Calculated properties

compound & space group & expt. & method & remark & formation energy [eV per atom] \\
\hline
YNb3Al8 & R3m & - & r2SCAN+SOC & - & -0.4 \\
Al5N2PAs2 & R3m & - & MS2 & doubtful: it includes the strain energy of another functional's geometry & -0.6 \\
HfRh$_2$Zn & Pmmm & - & HSE06 & - & -1.0 \\
MgLa$_2$GaN & P4/mmm & - & HSE06 & - & -0.8 \\
ordered Si$_{0.75}$Ge$_{0.25}$ & C2/m & - & HSE06 & - & 0.0 \\
PbGe$_2$Si$_3$N$_8$ & R-3m & - & LDA & - & -0.5 \\
Ag$_3$NO$_3$Se & R3c & - & r2SCAN+rVV10 & - & -0.1 \\
HfSi$_3$C$_4$ & P-4m2 & - & HSE06 & - & -0.1 \\
AuIn2 & P4/nmm & AuIn2 (Fm-3m): formation enthalpy = -18 kcal/mol (298.15 K) & mBEEF & doubtful: it includes the strain energy of another functional's geometry & -0.1 \\
AsCuGaZn4 & P4/mmm & - & r2SCAN-L & - & 0.1 \\
In$_5$Al$_2$Sb$_3$As$_4$ & R3m & - & r2SCAN+SOC & doubtful: it includes the strain energy of another functional's geometry & -0.3 \\
RbKZn$_2$P$_2$ & P-3m1 & - & LDA & - & -0.4 \\